Computed values

L10 FeNi, +1.6% strain along the [001] axis, no transverse cell relaxation by PBEsol → average nearest-neighbor distance ⟨dNN⟩ 2.467 angstrom, shortest Fe–neighbor distance in the first coordination shell 2.467 angstrom, longest center-to-vertex distance in the Fe coordination polyhedron 2.503 angstrom